[r2SCAN] SrAg4Sn (F-43m): formation enthalpy = -0.24 eV per atom
[r2SCAN+rVV10] Al4N3P (R3m): formation enthalpy = -1.20 eV per atom
[PBEsol] IrPd2AgO6 (R3): formation enthalpy = -0.41 eV per atom
[PBEsol] ZrTaSiGe (Pmmm): formation enthalpy = -0.40 eV per atom